Calculations on YGaSnSi in P4/mmm (+3% biaxial strain in the (110) plane, other dimensions held) with HISS yield a N(E) within ~0.2 eV of EF of 0.316 states/eV per atom, an energy relative to the unstrained structure of 20.18 meV atom⁻¹ and an average in-plane normal stress (+ tensile, − compressive) of 4.732 GPa.